| compound | space group | system | experiment | method | remark | result |
|---|---|---|---|---|---|---|
| diamond cubic Si | Fd-3m | interstitial Ta, in its lowest form at each charge | Si (Fd-3m): defect level below the conduction band = 0.22 eV (for Ta, acceptor, interstitial) | HSE06 hybrid DFT | - | transition level above valence band (0/-1) 0.97 eV; pressure coefficient of the transition level's height above the valence band (0/-1) -17 meV/GPa; pressure coefficient of the transition level's depth below the conduction band (0/-1) -1 meV/GPa |
| gas-phase bond cleavage in SiCl3(NH2)⁻ yielding SiCl2(NH2) + Cl⁻ | - | - | - | ωB97M-V//ωB97X-D3(BJ) | not checked against measurements | dissociation energy at 0 K 1.55 eV |
| TS3 of the aqueous Si(NH2)2F-NHSiH3 + H3PO4 reaction (Si–N cleavage, cluster model of SiN_x) | - | 6 further explicit waters, etchant at 1 mol/L, associative path; at this point: Si-O forms | - | B3LYP-D4/C-PCM | - | Si-N distance (bond to the leaving group) 1.706 Å; magnitude of the imaginary frequency 66 cm-1; Si-O distance (forming bond) 3.003 Å; angle between the forming bond and the bond to the leaving group 166 degrees |
| 4H-silicon carbide | - | B_i, 4H polytype, charge +1, C3v symmetry, local vibrational mode: the highest of 2, mostly of atoms other than the defect's B, 2-fold degenerate, in a phonon gap | - | HSE06 at r²SCAN's lattice | its lab check passed, but had no case like this | harmonic wavenumber 708 cm-1 |
| intermediate in the aqueous cleavage of the Si-Br bond of SiH2(SiH3)-Br (a cluster model of silicon after a halogen's etch) by HF2⁻ | - | 3 further explicit waters, etchant at 1 mol/L, associative path; at this point: adduct | - | ωB97M-V/SMD//B3LYP-D4 | - | Si-Br Wiberg bond order (bond to the leaving group) 0.25; intrinsic atomic orbital charge on the central Si 0.81 e; intrinsic atomic orbital charge on the leaving Br -0.73 e; Si-F Wiberg bond order (new bond) 0.49 |
| threefold-coordinated Si atom (O_3≡Si•) near the interface of SiO2 on Si(001) (model 3) | - | 3.6 Å into the amorphous SiO2 from interface 2, total charge 0, reaction: Si-H + HF → Si-F + H2 | - | RPBE | one path at one site in one model; more than one step, with one saddle converged; not checked against measurements | forward barrier 1.56 eV; reverse barrier 2.41 eV |
| gas-phase reaction ZrCl4(NH3) → ZrCl4 + NH3 | - | - | - | PBE0-D3(BJ) | - | Zr-N distance to the leaving ligand in the reactant 2.417 Å; total Wiberg-Mayer bond order to the leaving ligand 0.33; relaxed force constant of the bond that breaks 86 N/m; Bader charge on the leaving ligand in the reactant 0.08 e; electronic dissociation energy to unrelaxed fragments 124 kJ/mol |
| aluminum nitride | - | Ge_N, net magnetization 2 μB (q = +3), 3 μB (q = +2) | - | DD-r²SCAN | one charge is never the lowest (negative U); one vibration describes it poorly; from an extrapolated curve; such barriers missed their lab check, and real ones can be far lower | classical capture barrier from the configuration-coordinate curves (hole capture at charge +2) 0.06 eV |
| Mo(NH)Br3* dissociation to MoBr3* + NH* on β-Mo2N(001) (Mo/N termination) | - | - | - | rev-vdW-DF2 | this method missed its lab check; the program warned about an electronic state; a reactant or product has no intact minimum | activation barrier from the adsorbed reactant 1.07 eV |
| isolated system of one neutral calcium atom and one neutral germanium atom | - | pair energy minus the sum of the isolated-atom energies, lowest state found | - | scalar-relativistic Hartree-Fock | not checked against measurements | interaction energy (0.5 Å apart) 1183.9 eV; interaction energy (0.6 Å apart) 642.8 eV; interaction energy (0.7 Å apart) 383.7 eV; interaction energy (0.8 Å apart) 246.8 eV; interaction energy (0.9 Å apart) 165.6 eV; interaction energy (1 Å apart) 111.8 eV |
| amorphous SiO2 surface with 4.1 OH groups per nm² | - | band of the Si-O stretch of OH bonded to Si (mixed with the motion of the slab's own bonds; 4 modes per cell) at the reacting site before the step O-H* + SiMe3(NMe2) → O-SiMe2(NMe2)* + CH4, lateral cell size 1.5 nm² | - | GGA-PBEsol | such values missed their lab check in r2SCAN+rVV10; one small patch, and a learned potential made the glass | harmonic wavenumber (intensity-weighted mean) 944 cm-1 |
| scission of surface-bound CH3C(CH2)(CH3)NH2 into surface-bound CH3C(CH2)CH3 and NH2 on the N/Ti termination of TiN(100) | - | - | - | r²SCAN+rVV10//rev-vdW-DF2 | not checked against measurements | reaction energy (each species adsorbed separately) 0.15 eV |